Computed values

crystal  space group  case  theory  remark  total energy with respect to the Cm configuration with 33% unlike-atom pairs [meV per atom]
ordered HfSe1.25Te0.75  Cm  Cm configuration, 54% heteroatomic pairs  SevenNet-l3i5 (machine-learned potential)  doubtful: it includes the strain energy of another functional's geometry  -3.770